Computed values

Ti4Mo3 (space group #166); SevenNet-l3i5 (machine-learned potential); single-crystal elastic constant C44: 24.33 GPa; νH: 0.443; longitudinal wave speed cL in a polycrystal: 5.407 km s⁻¹; vt (polycrystal): 1.729 km s⁻¹; elastic Debye temperature θD: 232.2 K